Fe2AsBr (R3m) by MACE-MPA-0 (machine-learned potential) (remark: not the ground state; doubtful: it relaxed to a cell whose proportions differ from the given one's by over 8%) -> volume 18.9 Å³/atom